Computed values

gaseous AsH2(NHtBu) | PBE0-D3(BJ) | d_min(As-H), central atom to ligand 1.520 Å | maximum centre–ligand As–H bond distance 1.534 Å | As-N bond length (central atom to ligand) 1.843 Å | central As atomic charge from intrinsic atomic orbitals 0.37 e | q_Bader(As), central atom 1.05 e